Compound; Symmetry; Case; Functional; Remark; Result
InAgAuPd; No. 119; -; SG4; -; density of states within about 0.4 eV of the Fermi level 0.357 states/eV per atom
AlPtMnTi; No. 216; (110) face, t_film = 4.2 Å; DFT (LDA); doubtful; largest spin moment on one atom 2.960 μB
WSrF5; No. 15; substitutional Mo impurity at the W site, 1-in-4 replacement; r2SCAN+D3(BJ)-ATM; -; "net spin moment of the cell 12 μB; largest spin moment on one atom 1.942 μB"
Ca2Sr5; No. 15; (100) face, t_film = 9.1 Å; DFT (r2SCAN); -; work function 2.51 eV